Calculations on the LaAgOSe(100) surface [P4/nmm] (6.1 Å film) with vdW-DF2 yield a theoretical smallest direct gap of 0.455 eV. With N12-SX, we obtain for a free-standing 2D crystal of Bi2S2Se [R-3m] (2 layers) a theoretical smallest direct gap of 1.734 eV.